MgLa$_{4}$Zn (P4/mmm, No. 123), neutral V$_\text{Mg}$, 24-atom host supercell | DFT (PBEsol) | D(E) averaged from about 0.4 eV below to about 0.4 eV above E$_{F}$: 1.309 states/eV per atom
SnSi$_{3}$C$_{2}$Ge$_{2}$ (Fmm2, No. 42), neutral Li$_\text{i}$, 32-atom host supercell | DFT (PBEsol) | D(E) averaged from about 0.4 eV below to about 0.4 eV above E$_{F}$: 0.229 states/eV per atom
Ti2ZnSn (P4/mmm), neutral Zn vacancy, 32-atom cell | HSEsol | D(E) averaged from about 0.4 eV below to about 0.4 eV above E$_{F}$: 0.547 states/eV per atom
TiVO$_{4}$ (I4$_{1}$md, No. 109) | DFT (r2SCAN) | D(E) averaged from about 0.4 eV below to about 0.4 eV above E$_{F}$: 0.283 states/eV per atom | spin polarization ratio near the Fermi energy: 99.85 % | maximum local spin moment: 1.054 μ_B | ΔH$_{mix}$ relative to VO$_{2}$ (Pnnm) and TiO$_{2}$ (Pnnm): 21.64 meV atom⁻¹
TaNb5C3 (R3), Ti substituting for Ta, 1 in 4 | r2SCAN+SOC | D(E) averaged from about 0.4 eV below to about 0.4 eV above E$_{F}$: 0.415 states/eV per atom
NbPt$_{12}$Al$_{3}$ (P4/mmm, No. 123), Si$_\text{Al}$ (site 2 of 2), 1-in-6 replacement | HISS | D(E) averaged from about 0.4 eV below to about 0.4 eV above E$_{F}$: 0.309 states/eV per atom
GeSi$_{6}$C (Pmm2, No. 25) | DFT-LDA | D(E) averaged from about 0.4 eV below to about 0.4 eV above E$_{F}$: 0.073 states/eV per atom
Pd$_{4}$NiAl$_{5}$ (P4/mmm, No. 123), Ge$_\text{Al}$ (site 1 of 3), 1-in-20 replacement | DFT (PBEsol) | D(E) averaged from about 0.4 eV below to about 0.4 eV above E$_{F}$: 0.343 states/eV per atom
LaPd$_{8}$Cu$_{4}$ (C2/m, No. 12), neutral V$_\text{Pd}$ (14-fold site), 26-atom host supercell | DFT (r2SCAN) | D(E) averaged from about 0.4 eV below to about 0.4 eV above E$_{F}$: 0.636 states/eV per atom
WAl$_{3}$ (Pmm2, No. 25), neutral V$_\text{Al}$ (site 2 of 3), 32-atom host supercell | r2SCAN+SOC | D(E) averaged from about 0.4 eV below to about 0.4 eV above E$_{F}$: 0.344 states/eV per atom
CuIn$_{2}$S$_{2}$Se$_{2}$ (C2, No. 5), neutral V$_\text{S}$, 35-atom host supercell | r2SCAN+D3(BJ)-ATM | D(E) averaged from about 0.4 eV below to about 0.4 eV above E$_{F}$: 0.578 states/eV per atom
ZrTa$_{2}$Ir$_{9}$ (P4/mmm, No. 123), neutral V$_\text{Ir}$ (site 2 of 4), 24-atom host supercell | DFT (PBEsol) | D(E) averaged from about 0.4 eV below to about 0.4 eV above E$_{F}$: 0.615 states/eV per atom
Ni$_{3}$Sn (P6$_{3}$/mmc, No. 194), Ga$_\text{Sn}$, 1-in-6 replacement | DFT (PBEsol) | D(E) averaged from about 0.4 eV below to about 0.4 eV above E$_{F}$: 0.881 states/eV per atom
TiPt$_{7}$ (C2/m, No. 12), Zr$_\text{Ti}$, 1-in-4 replacement | r2SCAN+SOC | D(E) averaged from about 0.4 eV below to about 0.4 eV above E$_{F}$: 0.789 states/eV per atom
HfTaZr (P3m1, No. 156) | vdW-DF3-opt1 | D(E) averaged from about 0.4 eV below to about 0.4 eV above E$_{F}$: 1.346 states/eV per atom
Hf$_{3}$N (R$\bar{3}$c, No. 167) | DFT (PBEsol) | D(E) averaged from about 0.4 eV below to about 0.4 eV above E$_{F}$: 0.652 states/eV per atom